Computed values

aqueous cleavage of the Ge-O bond of Ge(OH)3-OH by H2O2 (keeping its O-O bond), explicit solvation by 3 further H2O, 1 mol dm⁻³ etchant, by an associative mechanism; B3LYP-D4/C-PCM (remark: this method missed its lab check); Gibbs energy change at 25 °C on going from the structure at the foot of the ωB97M-V barrier to the one at its top: 58.5 kJ mol⁻¹
H₃PO₄-induced Ga–O cleavage of Ga(OH)₂(H₂O)–OSn(OH)₃ in the aqueous phase (cluster representing an oxide of In, Ga, Zn or Sn, such as IGZO or ITO), extra explicit waters: 3, etchant: 1 M, path: new group binds to the metal first; B3LYP-D4/C-PCM (remark: this method missed its lab check; rough, as its top isn't a saddle; the metal has fewer neighbors than in many solids, so may react far more easily than its film; the metal may hold too few waters; ωB97M-V's barriers on metals are below measured ones; forms with a further bridge, which can be much lower, were left out); Gibbs energy change at 25 °C on going from the structure at the foot of the ωB97M-V barrier to the one at its top: 33.6 kJ mol⁻¹
cleavage of the Si–O bond by aqueous H₂PO₄⁻ in the Si(OH)₃-OSi(OH)₃ cluster model of SiO₂, explicit solvation by 3 further H2O, 1 mol dm⁻³ etchant, by an associative mechanism; B3LYP-D4/C-PCM (remark: this method missed its lab check); Gibbs energy change at 25 °C on going from the structure at the foot of the ωB97M-V barrier to the one at its top: 78.3 kJ mol⁻¹
the aqueous oxidation of the Si-Ge bond of SiH(GeH3)2-GeH3 (a cluster model of SiGe) by peracetic acid, 3 further explicit waters, etchant at 1 mol/L, multistep oxidation; B3LYP-D4/C-PCM (remark: this method missed its lab check; ωB97M-V's barriers for Ge and SiGe are far above those from measured etch rates); Gibbs energy change at 25 °C on going from the structure at the foot of the ωB97M-V barrier to the one at its top: 110.5 kJ mol⁻¹